- wurtzite GaAs (10-10) surface (space group P63mc), 10.4 Å film: rSCAN (remark: doubtful: it includes the strain energy of another functional's geometry) surface energy 0.61 J/m^2 [observed: GaAs (zinc-blende, F-43m): surface energy 0.86 J/m² ((110) face)]
- Ru2PtNi (space group P4mm), (110) surface, 5.7 Å film: DFT (r2SCAN) (remark: doubtful: it includes the strain energy of another functional's geometry) surface energy 2.71 J/m^2
- rhombohedral WSiC2 (11-20) surface (space group R3m), 7.7 Å film: WC (remark: doubtful: it includes the strain energy of another functional's geometry) surface energy 2.28 J/m^2
- CoAlO3 (space group R-3), (11-20) surface, 9.6 Å film: PET-MAD-S 1.6 (machine-learned potential) surface energy 2.30 J/m^2